* BaHAt in P4/nmm: hybrid DFT (HSE06) CBM effective mass 0.48 mₑ
* Pd3Ta (100) in Pmmn, 11.3 Å thick film: hybrid DFT (HSE06) calculated E_gap 0.0 eV
* Cu4Pt2Co (100) in Immm, 4.0 Å thick film: DFT (PBEsol) electronic density of states near the Fermi level (within about 0.2 eV) 0.931 states/eV per atom, spin polarization P close to the Fermi level -57.84 %, largest atomic spin magnetic moment 1.990 μ_B
* PtSeTe in C2/m, V_Se[0], 36-atom host supercell: DFT (PBEsol) electronic density of states near the Fermi level (within about 0.4 eV) 0.384 states/eV per atom
* cobaltic chloride in R-3: rev-vdW-DF2 (remark: doubtful) CBM effective mass 3.88 mₑ
* Ga5In3Se8 in P3m1, Sn_Ga (site 4 of 5), 1/15 substitution: r²SCAN+rVV10 (remark: doubtful) total magnetic moment per cell 0.333 μ_B, largest atomic spin magnetic moment 0.053 μ_B
* Mg2Sc3MnS8 in R-3m, Bi substituting for Mg, 1 in 4: DFT (PBEsol) electronic density of states near the Fermi level (within about 0.4 eV) 0.142 states/eV per atom, spin polarization P close to the Fermi level 82.64 %, total magnetic moment per cell 9 μ_B, largest atomic spin magnetic moment 4.084 μ_B
* ZnHg2CdS4 in I-42m: HISS+SOC calculated E_g (direct) 1.778 eV
* ZnMgO2 in P3m1, Sn_Zn, 1/9 substitution: DFT (LDA) (remark: doubtful: it includes the strain energy of another functional's geometry) substitution energy E_sub 1.8 eV
* ReMoS3Se in P2/m, 2D slab, thickness 1 layer: HSE06+D3(BJ) calculated E_gap 0.0 eV
* Au6Pd in P4/mmm: DFT (PBEsol) electronic density of states near the Fermi level (within about 0.4 eV) 0.307 states/eV per atom
* InTlF3 (100) in I4/mmm, 4.3 Å thick film: DFT (r2SCAN) CBM depth below vacuum 2.8 eV
* InPd2Th2 in P4/mbm, Ga_In, 1/6 substitution: hybrid DFT (HSE06) electronic density of states near the Fermi level (within about 0.4 eV) 0.562 states/eV per atom
* YGe in Pnma, (100) surface, 11.8 Å film: optB86b-vdW E_vac − E_F 2.8 eV
* PuK2Cl6 in C2/m: BEEF-vdW largest atomic spin magnetic moment 4.329 μ_B
* Ga12Mn (001) in Im-3, 7.5 Å thick film: HSE12s calculated E_gap 0.0 eV
* A15 AlV3, Re_Al, 1/8 substitution: DFT (PBEsol) substitution energy E_sub -0.8 eV
* Ca4MgSn3 in C2/c, neutral N interstitial, 32-atom cell, from the pure elements: hybrid DFT (HSE06) (remark: doubtful: it includes the strain energy of another functional's geometry) E_f 0.3 eV
* Mg2HgSe2Te in Cmc21: SevenNet-0 (machine-learned potential) E_form -0.8 eV/atom
* RuOsTe4 in P2/m, (110) surface, 12.8 Å film: HISS+SOC ionization energy 5.2 eV
* Pd3Ni2CoTi6 in Cmmm: SevenNet-l3i5 (machine-learned potential) (remark: doubtful: it relaxed to a cell whose proportions differ from the given one's by over 8%) volume 15 A^3/atom
* alpha-elemental bismuth, Co_Bi, 1/32 substitution: DFT (LDA) (remark: doubtful: it includes the strain energy of another functional's geometry) substitution energy E_sub 1.9 eV
* Co2ScBSi in I4mm: DFT (PBEsol) E_form -0.7 eV/atom
* NiRh3Mg4 in R-3m: PBEsol+DMFT largest paramagnetic-state d-shell local moment at long times 0.139 μ_B, largest instantaneous d-shell magnetic moment 0.971 μ_B